Within GGA-PBEsol, a coherently strained Al film on bare cubic TaN(100) (remark: the same calculation in r2SCAN+rVV10 missed its lab check on wetting; depends on the slab's thickness, as the crystal is unstable; a layer relaxed to another structure in this method; a soft, vacancy-free slab, unlike the real crystal; the slab's layers can slide, which moves energies by 0.2 eV) is found to have an energy cost per atom of growing monolayer 2 from strain-free bulk metal of 0.14 eV.